UAgRbS3 in Cmcm, #63 was studied in hybrid DFT (HSE06), where its calculated least direct gap equals 2.38 eV.